Computed values

crystal; space group; system; method; result
sinoite (Si2ON2); -; As_{N} defect; DD-RSH-CAM; "no-phonon line energy for electron trapping by the defect in charge state +1 6.20 eV; lattice relaxation energy for electron capture by the +1 charge state 1.09 eV; mean phonon energy ħω for electron capture at q = +1 75 meV; Huang–Rhys factor (lower bound) for electron capture in the +1 charge state 14.6; classical electron capture barrier for charge state +1 5.99 eV; luminescence peak if a centre of charge +1 captures an electron radiatively 5.11 eV"
Al4 Ni1 Y1; Cmcm; relaxed using the r2SCAN functional, a the shortest axis and b the longest; LAK; ballistic-limit conductance per cross-sectional area, current crossing the (111) plane 0.525 ×10¹⁵ S/m²